[r2SCAN] TiO2 (P4_2/mnm), rutile structure, uniaxial tensile stress along [100]: small-strain Young's modulus = 153 GPa